compound; system; functional; minimum adsorbate–surface C–Al distance [Å]; longest C–C bond in the adsorbed species [Å]
cod adsorbed on Al/Cu-terminated η2-CuAl(001) (axes b < c < a); cod: 1,5-cyclooctadiene; rev-vdW-DF2; 2.04; 1.55